| Compound | Case | Method | Remark | Interaction energy (0.9 Å apart) [eV] |
|---|---|---|---|---|
| an isolated pair of neutral Fe and Tl atoms | lowest electronic state found, relative to the separate atoms | scalar-relativistic MP2 | not checked against measurements; less sure, as one determinant describes the pair poorly | 285.5 |